DFT (LDA) run on LiBaSH (P4/nmm) finished: total (electronic + ionic) dielectric constant = 36
DFT-r2SCAN run on Mg6LaSc (P4/mmm) finished: electron-phonon resistivity at 300 K = 21 μΩ cm
HISS run on Ca2CrSbO6 (C2/m) finished: theoretical band gap E_g = 4.9 eV
r2SCAN+D3(BJ)-ATM run on NaLiGeF6 (P312) finished: electron band mass = 0.70 m_e
DFT-PBEsol run on Ti4N3 (Cmmm) (remark: without LO-TO splitting) finished: highest optical phonon frequency at Γ = 643 cm-1
SCAN run on FrPtF6 (R-3m) (remark: doubtful: it includes the strain energy of another functional's geometry) finished: ΔH_f = -1.9 eV atom⁻¹
PBEsol+SOC run on NbCo4Al (F-43m) finished: density of states N(E) averaged over approximately E_F ± 0.2 eV = 1.223 states/eV per atom
evGW0@r2SCAN run on Ba3Hf2O7 (I4/mmm), -1.5% biaxial strain in the (100) plane finished: theoretical band gap E_g = 5.1 eV
SOGGA run on TiNbMoCu5 (P4/mmm) finished: density of states N(E) averaged over approximately E_F ± 0.2 eV = 0.843 states/eV per atom
DFT-r2SCAN run on CuIr3 (Cmmm) finished: electron-phonon resistivity at 300 K = 23 μΩ cm
MACE-MPA-0 (machine-learned potential) run on L12 Pt3Sn (Pm-3m), +1% biaxial strain in the (111) plane (remark: without LO-TO splitting) finished: highest optical phonon frequency at Γ = 158 cm-1
HSE06+BSE run on ScLiO2 (R-3m) finished: ground-state direct-exciton binding energy = 0.602 eV, E_opt (first bright exciton) = 4.677 eV, refractive index n at 589 nm with electron-hole interaction = 1.977
SevenNet-0 (machine-learned potential) run on AuAgCl6 (P312) finished: ΔH_f = -0.2 eV atom⁻¹
DFT-HSE06 run on Hg2GeTe4 (I-4) finished: lowest optical-branch frequency at the BZ center (negative for an imaginary mode) = 34.83 cm-1
PBEsol+D3(BJ) run on BaMgZnGa2 (I-4m2), [110] axis strained uniaxially by -1% finished: volume = 22 Å³/atom
rVV10 run on ordered PtS0.5SeTe0.5 (P3m1) (remark: without LO-TO splitting) finished: highest optical phonon frequency at Γ = 274 cm-1